Simulation summary

When TeSeO6 [R-3] (+2.4% uniaxial deformation along [0001], cell otherwise fixed) is calculated with evGW0@r2SCAN, the calculated band-gap energy is 2.6 eV.
When Be4Zn2S3Se3 [P3m1] is calculated with PBEsol, the low-frequency dielectric constant is 8.
When BaTiAsPS8 [P3] is calculated with r2SCAN (remark: doubtful), the effective mass of electrons is 2.17 m_e.
We ran PBEsol on GaMoO4F [P4/nmm] and found that its ΔEf is -2.1 eV per atom.
We ran r2SCAN on defect chalcopyrite ZnGa2Se4 [I-4] and found that its volume is 24 Å^3/atom.
When Co3PtN [Pm-3m] ((001) biaxial strain, ε = +2%) is calculated with r2SCAN (remark: without LO-TO splitting), the highest optical phonon frequency at Γ is 670 cm-1.
We ran PET-MAD-S 1.6 (machine-learned potential) on AlB4N5 [I-4] and found that its shear modulus (VRH average) is 274.0 GPa, its aggregate Young's modulus Y (VRH) is 658.4 GPa, its elastic constant C11 is 688.6 GPa, its elastic constant C12 is 180.5 GPa, its elastic constant C13 is 228.4 GPa and its elastic constant C33 is 656.5 GPa.
When Co6SiGe2 [P-62m] is calculated with HSE12 (remark: doubtful), the volume is 13 Å^3/atom.
When beryllium [P63/mmc] (shear strain of +3.6% between the [0001] and [11-20] directions) is calculated with PBEsol+D3(BJ), the DOS within ~0.2 eV of EF is 0.068 states/eV per atom, the Drude ħω_p (rms average over x, y and z) is 5.812 eV, the direction-averaged ρλ is 18.58 10⁻¹⁶ Ω m², the strain energy per atom is 5.704 meV per atom and the τ_shear is 6.697 GPa.
When CrAlH6 [R-3] is calculated with LDA, the largest local spin magnetic moment μ_spin is 2.086 μ_B.
When Hf3Sn [P63/mmc] is calculated with PBEsol (remark: without LO-TO splitting), the highest optical phonon frequency at Γ is 163 cm-1.
When Ti4LiAg [P4/mmm] is calculated with PBEsol, the ρ0λ within the basal plane is 19.31 10⁻¹⁶ Ω m², the (ρλ)_c is 15.54 10⁻¹⁶ Ω m², the ν (Hill average) is 0.297, the vL (polycrystal) is 4.611 km s⁻¹, the transverse acoustic velocity vT in polycrystalline form is 2.479 km s⁻¹ and the Debye characteristic temperature from elastic data is 318.4 K.
When LiY2AuO2Te2 [P-4m2] (+2.4% uniaxial strain along [100], other dimensions held) is calculated with HSE06 (remark: without LO-TO splitting), the highest optical phonon frequency at Γ is 464 cm-1.
We ran AM05 on Fe7Ga [I4/mmm] ((110) biaxial strain, ε = +3%) and found that its DOS within ~0.2 eV of EF is 0.724 states/eV per atom, its spin polarization near the Fermi level is -35.33 % and its largest local spin magnetic moment μ_spin is 2.463 μ_B.
We ran SevenNet-l3i5+D3(BJ) (machine-learned potential) on AcCuSeO6 [P312] and found that its volume is 13 Å^3/atom.
We ran PET-MAD-S 1.6 (machine-learned potential) on In3Al2N5 [Imm2] and found that its volume is 13 Å^3/atom.